Computed values

compound & symmetry & theory & remark & E_mix (ref. TaB₂ and WB₂, both P6/mmm) [meV per atom] \\
\hline
Ta₂WB₆ & R3̄m, no. 166 & WC & doubtful: the cell and its end members may not have kept one structure & 5.743 \\